| formula | space group | case | theory | remark | result |
|---|---|---|---|---|---|
| baddeleyite-type HfO2 | - | complex formed by an Al dopant on a Hf site and a W dopant on a Hf site, charge -1, spin 1, about C1 symmetry, nucleus: Hf with 7 O at 2.03 to 2.26 Å, 3.57 Å from the atom with the most spin | HSE06 | hardly checked against measurements for such a metal; the isotropic part lacks core polarization | ¹⁷⁷Hf principal hyperfine coupling constant (smallest in magnitude) 4.90 MHz; intermediate-magnitude principal value of the ¹⁷⁷Hf hyperfine tensor 5.35 MHz; ¹⁷⁷Hf principal hyperfine coupling constant (largest in magnitude) 5.96 MHz |
| InAs (space group F-43m) doped with 2.8×10²⁰ cm⁻³ Y occupying 1.56% of the In sublattice | - | neutral dopants in a periodic supercell, lattice constants fixed at the undoped r2SCAN+rVV10 values, without SOC | LAK on r2SCAN geometries | the same calculation in HSE06 missed its lab check | theoretical energy gap change due to doping, between the band edges of host character 0.068 eV |
| (Ge, Ce):Hf0.5Zr0.5O2, antipolar orthorhombic Pbca, Ge/(all cations) = 3.12%, Ce/(all cations) = 3.12% | - | zero stress, one Hf15Zr15GeCeO64 special quasirandom structure (SQS) | r2SCAN+rVV10 | - | effective CN of Ce 6.7; average length of bonds to Ce 2.255 Å; effective CN of O 3.4; average length of bonds to O 2.134 Å |
| 4-atom Nb cluster on θ-TaN(0001) with a full layer of NH in the sites of the next N | - | before reaction with the surface | RPBE | the same calculation in r2SCAN+rVV10 missed its lab check; a larger cell may hold a lower, longer shape; rests on an intact structure that is metastable against reacting with the surface; an idealized termination | energy change on going from the flat-lying to the heaped or upright form -3.23 eV |
| the aqueous cleavage of the Si-Ge bond of Si(OH)3-Ge(SiH3)3 (a cluster model of SiGe) by HF | - | 3 further explicit waters, etchant at 1 mol/L, associative path | ωB97M-V/C-PCM//B3LYP-D4 | this method missed its lab check; the change with temperature is unreliable; ωB97M-V's barriers for Ge and SiGe are far above those from measured etch rates | base-10 logarithm of the per-bond Eyring rate in s⁻¹ at 80 °C and an etchant concentration of 1 mol L⁻¹ 1.6 |
| rutile TiO2, clean (110) surface | - | ordered monolayer of the carboxylic acid C3H6O2 (R-COOH → RCOO* + H*, R = ethyl, H* on a surface anion), coverage 2.61 molecules nm⁻², 1 per surface cell | optB88-vdW on rev-vdW-DF2 geometries | not checked against measurements; sensitive to the slab's thickness | reaction energy per molecule relative to the uncoated surface and gas-phase molecules (negative = favorable) -2.00 eV |
| 4H-SiC | - | complex formed by a Mg dopant on a Si site and a Si-on-C antisite defect, on the quasi-cubic site of C and the quasi-cubic site of Si, net spin 1 μB at charge +3 and 2 μB at charge +2 | HSE06 | it has rearranged away from the named sites; one charge is never the lowest (negative U); one vibration describes it poorly; from an extrapolated curve; such barriers missed their lab check, and real ones can be far lower | classical hole capture barrier at charge +2 from the configuration coordinate diagram 0.76 eV |
| Langmuir–Hinshelwood step H2* + O* → OH* + H* on the (10-15) surface of Ru precovered with 8.9 O per nm² | - | supercell area of 1.35 nm² | rev-vdW-DF2 | this method missed its lab check on clean surfaces' barriers; the layer rearranges into a higher form than its reference, and a lower one may exist; the search may have missed a lower arrangement of the layer | Ea relative to separately adsorbed reactants 0.46 eV |
| α-MoO3(010) following HF adsorption on the bare surface to θ = 5.4 nm⁻² | - | 1.29 nm² supercell | r2SCAN+rVV10 | a rebuilt layer, which a real surface needn't reach; the slab may be too thin | mean QTAIM (Bader) atomic charge of added H bonded to 1 O 0.65 e; d_H-O (avg.), added H bound to 1 O 0.980 Å |
| Ge monovacancy near the interface between GeO2 and Ge(001) | - | depth 2.1 Å in Ge (interface 1), site coordinated by 4 Ge | HSE06 | one site in one model; shallow levels aren't counted; the defect moves or rebonds away from this site; includes a wider rearrangement of the stack | equilibrium charge state at EF = E_VBM of Ge 0.00 e; stable charge state with the Fermi level at the conduction band minimum of Ge -2 e |
| Si(100)-(2×1), with one H on each dimer atom, then modified (H replaced by I: 3.4 per nm²) | - | recoil ejection of SiI from the surface, kick along the outward normal to the group SiI as a whole, which has 3 Si-Si bonds to the surface and whose Si lies 2.27 Å below the highest atom, 1.18 nm² cell at 0 K, one trajectory after a recoil of 31.27 eV, the departing fragment being the kicked atoms with any ligands that hung on them, less any that have broken away | r2SCAN molecular dynamics | - | perpendicular kinetic energy of the ejecting fragment, t = 8.52 fs 30.29 eV; perpendicular kinetic energy of the ejecting fragment, t = 17.23 fs 28.16 eV; perpendicular kinetic energy of the ejecting fragment, t = 26.04 fs 25.91 eV; perpendicular kinetic energy of the ejecting fragment, t = 34.98 fs 24.58 eV; perpendicular kinetic energy of the ejecting fragment, t = 44.04 fs 23.51 eV; perpendicular kinetic energy of the ejecting fragment, t = 53.25 fs 22.66 eV |
| 2H-AlN | - | complex formed by a Si dopant on an Al site and a Ti dopant on an Al site, C1-symmetric defect with net charge +1 | r²SCAN | - | average Si–N bond length over 4 bonds to the defect Si 1.770 Å; total spin moment m_spin 1 μ_B |
| β-Si3N4(0001) with NH2 and NH coverages of 6.0 and 6.0 nm⁻² | - | etch step (*N)2(*NH)SiCl + Cl2(g) → (*N)(*NH)SiCl2 + *NCl (Cl2 breaking the Si-N back bond (to *N)), cell area 1.50 nm² | HSE06-D3(BJ)//r2SCAN+rVV10 with a ωB97M-V cluster correction | not checked against measurements | energy change on adsorption of the intact reactant (negative if bound) -0.49 eV; reaction energy from separated reactants to product 3.02 eV |
| the reaction SiH2Cl2* → SiHCl2* + H* on Si-terminated NiSi2(111) precovered with 8.7 Cl per nm² | - | 1.15 nm² cell | harmonic transition-state theory on optB88-vdW//rev-vdW-DF2 | the same calculation in rev-vdW-DF2 missed its lab check on clean surfaces' barriers; the surface itself rearranges; an adsorbed state may be short-lived | log10 of the reverse reaction rate per site in s⁻¹ at unit coverages and 300 °C 4.6 |
| amorphous 1:4:1 indium-gallium-zinc oxide | - | In atom (bonded to 5 O; to 4 O without the defect; 1.85 Å from the defect) at an O vacancy (charge +2; the missing O was bonded to 1 In and 2 Ga; nearest metals In at 1.8 Å, Ga at 2.2 Å, Ga at 2.5 Å, In at 3.2 Å and Ga at 3.5 Å) | r²SCAN | not checked against measurements; a learned potential made the glass; includes a lasting rearrangement of the glass; without the cell's charged background, about 0.2 eV higher per unit of positive charge; with the core hole its sign may differ | initial-state In 1s core-level binding energy shift relative to the In average in the defect-free film 0.62 eV; initial-state contribution to the In 1s binding energy shift, referenced to the same atom with no defect present 0.42 eV |
| bare Cu(111) | - | one impact of a neutral 50 eV Ar atom, incident along the normal, on a line that passes 1.39 Å from Cu at the top and 1.43 Å from Cu at the top, slab at 0 K, depths below the host's highest atom, negative above it | r2SCAN molecular dynamics | one trajectory, not a mean | depth coordinate of the projectile at time 29.2 fs 0.14 Å; depth coordinate of the projectile at time 38.8 fs 0.82 Å; depth coordinate of the projectile at time 70.4 fs 0.22 Å; depth coordinate of the projectile at time 108.5 fs -1.05 Å; depth coordinate of the projectile at time 126.2 fs -1.70 Å; depth coordinate of the projectile at time 160.7 fs -2.99 Å |
| wurtzite CdSe | P63mc | Pt on Cd's site | DD-RSH-CAM | - | emission linewidth at 300 K for electron capture by the +1 charge state 0.32 eV |
| wurtzite GaN | P63mc | Sc on Ga's site next to a vacancy of Ga, charge -1, spin 1, about Cs symmetry, nucleus: Ga with 4 N at 1.92 to 1.94 Å, 1.93 Å from the atom with the most spin, mean of 2 alike | r2SCAN on HSE06 geometries | the isotropic part lacks core polarization; in a test radical the isotropic part was over 25% off the all-electron value | isotropic hyperfine parameter a(⁶⁹Ga) -49.7 MHz; ⁶⁹Ga anisotropic hyperfine parameter b (A∥ = a + 2b) 1.61 MHz |
| (101)-oriented alpha-cristobalite SiO2 with a silanol number of 4.9 OH/nm2 (all single silanols) | - | reaction O-WF5* + MeOH → O-WF4(OMe)* + HF (co-reactant's ligand exchange; following O-H* + WF6 → O-WF5* + HF; the grafted W is bonded to one O of the surface), cell area 1.63 nm² | transition-state theory on r2SCAN+rVV10 | this method missed its lab check on barriers | log10 of the reaction rate per free site (s⁻¹) from the gas phase at 1 Torr and 100 °C 0.2; log10 of the reaction rate per free site (s⁻¹) from the gas phase at 1 Torr and 200 °C 0.0; log10 of the reaction rate per free site (s⁻¹) from the gas phase at 1 Torr and 300 °C -0.1; log10 of the reaction rate per free site (s⁻¹) from the gas phase at 1 Torr and 400 °C -0.1; log10 k for the surface reaction of the adsorbed reactant (k in s⁻¹, 100 °C) 0.5; log10 k for the surface reaction of the adsorbed reactant (k in s⁻¹, 200 °C) 2.5 |
| hydroxylated monoclinic ZrO2(-111) surface (4.5 bridging OH/nm²) | - | B atom (bonded to 3 Cl, and to O of the surface) of intact adsorbed BCl3, areal coverage of 0.75 per square nanometer | HSE06 ΔSCF on r2SCAN+rVV10 geometries | its lab check passed, but had no case like this; a bond of the surface opens | B 1s BE (vs. E_vac of the adsorbate-free surface, one-point calibration to experiment) 197.96 eV |
| a single Sn adatom at an A step (with a square microfacet) of Ag(111) | - | - | transition-state theory on PBEsol with r2SCAN+rVV10's prefactor | the same calculation in r2SCAN+rVV10 missed its lab check on barriers | rate constant k(25 °C) per path for descent of the step by hopping 1700 s⁻¹; rate constant k(100 °C) per path for descent of the step by hopping 100000 s⁻¹; rate constant k(250 °C) per path for descent of the step by hopping 1.1e+07 s⁻¹; rate constant k(400 °C) per path for descent of the step by hopping 1.5e+08 s⁻¹ |
| Mo | Im-3m | randomly placed Cl atoms on Mo sites, 6.0 per 100 lattice sites | GGA-PBEsol | - | density 10.1 g cm⁻³; (V − V_perfect)/V_perfect at equal number of lattice sites (uncertainty ≥ 0.5 pp) 0.0 % |
| Ta4N5 | I4/m | interstitial Li atom | r²SCAN | - | Bader charge on Li 0.89 e; local magnetic moment on Li 0 μ_B; trace of the relaxation volume tensor 1.7 Å^3; nearest Li–N separation 2.12 Å |
| H-terminated Ge(111) (one H per surface Ge atom) | - | etch step (*Ge)3Ge(OH) + H2O(g) + H2O(g) → (*Ge)2Ge(OH)2 + *GeH + H2O(g) (H2O breaking the Ge-Ge back bond, with a second H2O as the proton's relay), cell area 1.25 nm² | r2SCAN+rVV10 | its k-points omit Γ, so the gap may be too wide | highest occupied level of the slab relative to the vacuum level before reaction -4.75 eV; E_LUMO − E_vac of the slab before reaction -3.27 eV; position of the slab's highest occupied electronic level after the step and loss of any gaseous product (vacuum level set to zero) -4.85 eV |